| Compound | Symmetry | Functional | Remark | Result |
|---|---|---|---|---|
| K (elemental potassium) | Im3̄m | r2SCAN meta-GGA | - | minimum K–K interatomic distance 4.63 angstrom |
| Fe₆Ga₆Ti | Immm | r2SCAN meta-GGA | - | Drude plasma energy ħΩ_p 2.82 eV; Fermi-surface rms average of vF 3.18 ×10⁵ m/s; ρ0 × λ 22.1 ×10⁻¹⁶ Ω m²; lowest free-carrier plasma energy 2.44 eV; largest principal plasma frequency 3.07 eV; ρλ product along the best axis 19.1 ×10⁻¹⁶ Ω m² |
| Ag₂Br₈CePb | P1̄ | r²SCAN+rVV10 shifted to the HSE06 gap | - | 589 nm refractive index along an indicatrix axis inclined at 46° to b 2.02; RI at 589 nm (vibration direction 33° from a) 2.36; refractive index n for 589 nm light polarised at 28° to the c axis 2.55 |
| Co₄P₄Ta₅ | I4/m | r2SCAN meta-GGA | - | volume dependence of the magnetic moment, ∂ln m/∂ln V 3.30; bulk modulus under hydrostatic loading 247 GPa |
| AgCrS₄Ti | I2₁2₁2₁ | r2SCAN meta-GGA | - | C44 30.8 GPa; C55 32.3 GPa; C66 18.6 GPa |
| Br₆I₂NpTl₃ | C2/m | r²SCAN+U | - | E above hull 80 meV per atom; ρ 5.38 g/cc |
| CsMoO₆Sb | Ima2 | r2SCAN meta-GGA | - | mean atoms-in-molecules (AIM) basin volume for Cs 35.4 Å3; mean atoms-in-molecules (AIM) basin volume for Mo 8.7 Å3; mean atoms-in-molecules (AIM) basin volume for Sb 8.7 Å3; mean atoms-in-molecules (AIM) basin volume for O 14.3 Å3 |
| AsInNi₅ | P4/mmm | r2SCAN meta-GGA | - | average partial charge on nickel by Bader partitioning -0.06 e; average partial charge on indium by Bader partitioning 0.53 e; average partial charge on arsenic by Bader partitioning -0.25 e |
| Cl₆RbScSn | P312 | r²SCAN+rVV10 | - | ρ 2.68 g/cc |
| LaSc2Pd | P4/mmm | r2SCAN meta-GGA | - | ΔEf -0.4 eV/atom |
| MgTa2Rh3 | P4/mmm | r2SCAN meta-GGA | - | DOS(EF) 0.71 per eV per atom |
| YRuSb2 | P4/nmm | r2SCAN meta-GGA | - | atomic volume 23 Å³ per atom |
| Bi₃Pd₁₂Sb | P4/mmm | r2SCAN meta-GGA | - | L* 84; redness (a*) 0.00; CIELAB b* 2; metric chroma C*ab 2 |
| CoF₄Sn | C2 | r²SCAN+U | - | net magnetization 0.0 μB per atom |
| BaCFO₃Rb | P6̄m2 | r2SCAN meta-GGA | - | n-type DOS effective mass 0.59 m₀; CB effective density of states at 300 K 1.1e+19 cm^-3; energy separation to the next conduction band 2.03 eV; valence-band hole effective mass 6.0 m₀; valence band DOS mass 9.8 m₀; Nv at 300 K 7.7e+20 cm^-3 |
| InIr₂Ti | P4/mmm | r2SCAN meta-GGA | metallic, and in good metals electrons carry most of the heat | K/μ 2.53; longitudinal sound velocity 4.70 km s⁻¹; transverse sound velocity 2.39 km s⁻¹; mean sound speed 2.68 km s⁻¹; ΘD 317 K; minimum lattice thermal conductivity 0.83 W/mK |